Calculated properties

Compound & System & Theory & Remark & Arrhenius activation energy referenced to the adsorbed state at 250 °C [eV] & log10 of the forward rate constant from the adsorbed state (s⁻¹) at 250 °C & log10 of the rate constant of the reverse reaction in s⁻¹ at 250 °C & log10 of the probability of reaction per gas-surface collision at 250 °C \\
\hline
a-SiO$_{2}$ with a surface OH coverage of 4.1 per nm² & reaction [C2H2N3]* + Mo(CO)6 → [C2H2N3]Mo(CO)5* + CO at a full inhibitor layer of 1,2,4-triazole (bound by triazole + OH* → C2H2N3* + H2O; 3.4 per nm²), less one molecule per cell,, 1.45 nm² slab cell, gas phase at 10 Pa & transition-state theory on optB88-vdW//r2SCAN+rVV10 & not checked against measurements; from a constrained structure, not a true saddle; one patch of a glass that a learned potential made; the slab has a lower form; with estimated vibrations & 1.40 & -1.3 & 3.5 & -10.6 \\